Computed values

r2SCAN on HSE06 geometries predicts that a substitutional gold atom adjacent to an interstitial vanadium atom in diamond cubic Si (space group Fd3̄m, #227) (charge +1, spin 1/2, about C2v symmetry, nucleus: V with 9 Si at 2.43 to 2.77 Å and 1 Au at 2.75 Å, part of the defect and with the most spin) (remark: not checked against measurements; the ground state is unsure; may be spin-contaminated) has a ⁵¹V quadrupolar coupling constant of 3.61 MHz.

PBEsol on HSE06 geometries predicts that a vanadium substitutional on germanium in rutile GeO₂ (space group P4₂/mnm, #136) (charge 0, spin 1/2, about D2h symmetry, nucleus: V with 6 O at 1.91 to 1.92 Å, part of the defect and with the most spin) (remark: not checked against measurements) has a ⁵¹V quadrupolar coupling constant of -9.11 MHz.

PBEsol on HSE06 geometries predicts that a vanadium substitutional on zirconium in monoclinic O₂Zr (charge +2, spin 1/2, about C1 symmetry, nucleus: V with 6 O at 1.71 to 2.35 Å, part of the defect, 2.86 Å from the atom with the most spin) (remark: not checked against measurements; a lower, rearranged state exists) has a ⁵¹V quadrupolar coupling constant of -4.04 MHz.

HSE gives interstitial vanadium (V, which isn't a vacancy) in zinc-blende SiGe (space group F-43m) (an ordered alloy, charge +2, spin 3/2, about Td symmetry, nucleus: V with 4 Si at 2.51 Å and 6 Ge at 2.81 to 2.82 Å, part of the defect and with the most spin) (remark: not checked against measurements) a ⁵¹V quadrupolar coupling constant of 0.00 MHz.

PBEsol on HSE06 geometries gives a phosphorus substitutional on carbon adjacent to a vanadium substitutional on silicon in 4H-CSi (4H polytype, charge 0, spin 1, on the quasi-cubic site of C and the quasi-cubic site of Si, about C3v symmetry, nucleus: V with 4 C at 1.99 to 2.47 Å and 1 P at 2.28 Å, part of the defect and with the most spin) (remark: not checked against measurements) a ⁵¹V quadrupolar coupling constant of -0.42 MHz.